Simulation summary

r²SCAN+rVV10 with HSE06 band edges run on rhombohedral bismuth triselenide (R-3m), argon interstitial (Ar_i) (remark: the carriers may be the host's own; a charge may not be stable; a lower state may be missing; a further charge may be stable; this method missed its lab check) finished: lowest stable defect charge state = 0.00 e
r²SCAN run on amorphous InGaZnO4 generated with a cooling rate of 270 K/ps, Ga atom (bonded to 5 O; to 4 O without the defect; 3.85 Å from the defect) at an O vacancy with one H 3.0 Å away (charge -1; as H on metal; the missing O was bonded to 1 In, 1 Ga and 1 Zn; the metals nearest to the vacant site are Zn at 1.6 Å, In at 2.0 Å, Ga at 2.5 Å, Zn at 3.1 Å and Zn at 3.5 Å) (remark: not checked against measurements; a learned potential made the glass; it may ionize in a larger cell; metals trap two of the electrons, and in HSE06 such forms are almost never as stable as charge +1; includes a lasting rearrangement of the glass; without the cell's charged background, about 0.2 eV higher per unit of positive charge; with the core hole its sign may differ) finished: ΔEB(Ga 1s, initial state) with respect to the pristine-film Ga average = -0.26 eV, Ga 1s BE shift (initial state only, same atom, defective minus pristine) = -0.57 eV
r²SCAN with semicore states run on amorphous GaZnO_x (Ga/Zn = 1/1), O atom (bonded to 1 Ga and 3 Zn at 1.86 to 2.11 Å), pristine structure from quench run 6 (remark: such values missed their lab check; a learned potential made the glass) finished: C_Q (e²qQ/h) of ¹⁷O = -2.89 MHz
HSE06 run on H interstitial in amorphous In-Si-O (In:Si = 14:1), 152-atom supercell, sample 5, EF at the CBM, referenced to ½H2 (remark: a learned potential made the glass; not checked against measurements; includes a lasting rearrangement of the glass) finished: energy of formation at the most favourable site as a hydroxyl group with two neighbouring trapped electrons (charge -1) = 0.47 eV
TASK on r²SCAN geometries run on InN:S (P6₃mc) with [S] = 8.9×10²⁰ cm⁻³ (2.78% of N sites), regularly spaced neutral dopants, constrained to the pristine r2SCAN cell, no SO coupling (remark: the same calculation in HSE06 missed its lab check) finished: calculated Eg(doped) − Eg(undoped), taken between host-like band edges = 0.014 eV
r²SCAN+rVV10 run on Ge(111) terminated with 1 ML H (one per top Ge atom) and carrying an extra 1.6 H/nm², removal of one surface atom as GeH4(g), periodic surface cell, 1.25 nm² in area (remark: not checked against measurements; a rebuilt layer, which a real surface needn't reach; an upper bound) finished: ΔE_rem (minimum over sites found, any ligands supplied by the surface) = 2.70 eV
ωB97X-D3(BJ) run on the gas-phase oxidative addition WCp2 + HF → WHCp2F finished: entropy change from separated reactants to the triplet-path TS at 298 K and 1 bar = -131.6 J/(mol K), zero-point component of ΔH‡ for the S = 1 pathway vs. separated reactants = 2.0 kJ mol⁻¹
r²SCAN+rVV10 run on TiSi2O6 with an amorphous structure, one CH4 molecule, at one cell's bottleneck, in a ring of 4 Ti, 4 Si and 8 O atoms, centred 1.79 Å from the nearest atom of the undisturbed glass, closest contact H to O 2.20 Å, at the transition state (remark: a learned potential made the glass; bonds of the glass change) finished: harmonic vibrational frequency of the guest's 7th highest mode with the glass atoms frozen = 1370 cm^-1, harmonic vibrational frequency of the guest's 8th highest mode with the glass atoms frozen = 1350 cm^-1, harmonic vibrational frequency of the guest's 9th highest mode with the glass atoms frozen = 1320 cm^-1, harmonic vibrational frequency of the guest's 10th highest mode with the glass atoms frozen = 500 cm^-1, harmonic vibrational frequency of the guest's 11th highest mode with the glass atoms frozen = 460 cm^-1, harmonic vibrational frequency of the guest's 12th highest mode with the glass atoms frozen = 340 cm^-1
r²SCAN+rVV10//rev-vdW-DF2 run on dissociation of adsorbed Si3H8 into adsorbed SiH3SiHSiH3 and H on the Cl-covered, Si-terminated NbSi2(10-12) surface (9.1 Cl nm⁻²), slab area 1.53 × 10⁻¹⁴ cm² per cell (remark: the same calculation in rev-vdW-DF2 missed its lab check on clean surfaces' barriers; the layer has a lower arrangement that the search missed; the barrier may be too high, as the path starts above the reactants' lowest state; the surface itself rearranges; the layer rearranges into a higher form than its reference, and a lower one may exist; the search may have missed a lower arrangement of the layer; may include a further rebuilding of the surface; it binds differently on the clean surface) finished: ETS(covered) − ETS(clean), both relative to the gas phase = 3.13 eV
HSE06-D3//r²SCAN+rVV10 run on Hf(NEtMe)4 adsorbed on bare GaN(10-10), coverage 0.55 per nm², intact (remark: not checked against measurements; partly dissociated, with a bond stretched by over 18%) finished: ΔE_ads (negative means binding) = -4.88 eV
optB88-vdW//rev-vdW-DF2 run on elementary step AlH(CH3)2* → Al(CH3)2* + H* on Al3Sc(111) (Al/Sc termination, N(CH3)2 precoverage 4.3 nm⁻²), slab area 1.16 × 10⁻¹⁴ cm² per cell (remark: the same calculation in rev-vdW-DF2 missed its lab check on clean surfaces' barriers; it binds differently on the clean surface) finished: ETS(covered) − ETS(clean), both relative to the gas phase = 0.20 eV
r²SCAN+rVV10 run on otherwise H-covered Si(110), band of the Si-H stretch of SiH bonded to three Si (2 modes per cell) at the reacting site after the step SiH2Cl2(g) → SiH2Cl* + Cl* (at two bonded surface atoms (bare Si and bare Ge)), 1.3 nm² cell (remark: the product may have lower forms) finished: lower end of the band's harmonic frequency range = 2179 cm^-1, harmonic wave number of the uppermost mode in the band = 2184 cm^-1
r²SCAN run on Co atom dissolved interstitially in amorphous ZrO2, charge +2 e, most stable site in each amorphous cell, cell-averaged (remark: this method missed its lab check; a learned potential made the glass) finished: first-neighbour distance of the Co atom = 1.95 angstrom
DD-PBE0 on HSE06 geometries run on aluminium nitride, beryllium–scandium defect pair (Be_Al–Sc_Al), charge 0, spin 1/2, about C1 symmetry, nucleus: Sc with 4 N at 2.04 to 2.08 Å, part of the defect, 3.78 Å from the atom with the most spin (remark: transition-metal guests' couplings missed their lab check) finished: isotropic ⁴⁵Sc hyperfine coupling constant A_iso = -0.15 MHz, ⁴⁵Sc dipolar hyperfine coupling constant T (A∥ = a_iso + 2T) = 0.44 MHz
HISS run on an O vacancy holding one H in amorphous In2O3 (in cells of 150 atoms) (remark: a learned potential made the glass; not checked against measurements; only 5 of 12 sites gave a value; in r2SCAN it would probably ionise first at some sites) finished: σ over sites of the lowest single-hop barrier for metal-bonded H to hydroxyl, charge +1 = 0.25 eV
r²SCAN with HSE06 band edges run on ordered In0.5Al0.5P (P-4m2), fluorine replacing phosphorus (F_P) finished: ε(0/2+) − Ev = 0.64 eV, Ec − ε(0/2+) = 1.62 eV